PBEsol with a finer k-mesh on r²SCAN+rVV10 geometries run on short-circuited Ta(110)/Pca2_1-Hf₀.₅Zr₀.₅O₂(001)/Ta(110) heterostructure, 8 cation planes thick, ordered alloy, bcc Ta strained to fit the film, abrupt single-domain model, polarization counted from cubic fluorite, polarized from bottom to top, with one O moved from the film's outermost layer into the electrode at the top interface, one per 79 Å², neutral cell (remark: the same calculation in r2SCAN+rVV10 missed its lab check) finished: energy change on moving that oxygen atom into the electrode = 0.91 eV